With r2SCAN+rVV10, we obtain for a free-standing (001) slab of polar orthorhombic (Pca21) ZrO₂ with 6 cation layers (polar axis [001], 1 H₂O added to each side of the 27 Å² surface cell, positive and negative refer to the as-cut polarization) (remark: not checked against measurements; the film left that phase as it relaxed, and what it became depends on the search; sensitive to the arrangement of H) a vacuum level at the polarization's positive face minus that at its negative face of -0.42 eV.